Simulation summary

* ZrMoC2 [P4/mmm]: PET-MAD-S 1.6 (machine-learned potential) elastic tensor component C44 102.5 GPa, Hill-averaged Poisson ratio 0.288, vL (polycrystal) 7.428 km s⁻¹, transverse wave speed cT in a polycrystalline solid 4.054 km s⁻¹, Debye characteristic temperature from elastic data 595.6 K
* BaIr6NbSi4 [P6/mmm]: PBEsol density of states within about 0.4 eV of the Fermi energy 0.611 states/eV per atom
* AlAsBSb [Pmm2]: PBE ΔHf 0.17 eV per atom
* MgZnO2 [I-42d]: PBE bulk modulus B0 122 GPa
* BiLaO3 [R3c], +2% [0001] uniaxial strain: r2SCAN computed energy gap 3.50 eV
* Li5TaO5 [C2/m]: LDA volume 9.4 Å3/atom
* BNa3S3 [C2/c], shear strain of +1.5% between the [001] and [010] directions: PBEsol (remark: without LO-TO splitting) highest-frequency Γ mode without LO–TO splitting 797 cm^-1
* O6Pb2TiZr [P4mm], biaxial ε∥ = +2.4%, (110) plane: PET-MAD-S 1.6 (machine-learned potential) volume 14.1 Å3/atom
* Fe5Pd3Pt2 [R-3m], on the lattice of Fe5Mn3Pt2: PBE density of states within about 0.2 eV of the Fermi energy 1.208 states/eV per atom, near-EF spin polarization -81.47 %, largest atomic spin magnetic moment 2.942 Bohr magnetons
* δ′-NbN [P63/mmc], -2% biaxial strain in the (10-10) plane: PBEsol density of states within about 0.2 eV of the Fermi energy 0.203 states/eV per atom, ⟨vF⟩ 5.113 10⁵ m/s, E_strain 19.56 meV/atom, average of the two in-plane principal stresses (tension taken as positive) -14.95 GPa
* HfZrGe2O8 [C222]: SevenNet-l3i5 (machine-learned potential) (remark: without LO-TO splitting) highest-frequency Γ mode without LO–TO splitting 826 cm^-1
* C2TaTi [R-3m], +1% [0001] uniaxial strain: PBEsol volume 10.5 Å3/atom
* ordered Cd0.2Zn0.8S [P3m1], biaxial ε∥ = -2%, (0001) plane: Stillinger-Weber (force field) volume 20.3 Å3/atom
* C2Rh6ScSe2 [Pm], biaxial ε∥ = +1%, (010) plane: PBEsol volume 14.1 Å3/atom
* Ba3HfO9Ti2 [Amm2]: PBEsol electron band mass 0.81 m_0
* Al3As4In3N2 [P3m1]: revPBE+D3(BJ) volume 20.7 Å3/atom